First-principles data

Formula; Method; Valence band offset Ev(film) − Ev(substrate) [eV]; Conduction band offset Ec(film) − Ec(substrate) [eV]
cubic SnF3(110)/cubic InAs(110) junction, coincidence cell 2; r²SCAN+rVV10 with HSE06 band edges; -2.85; 0.832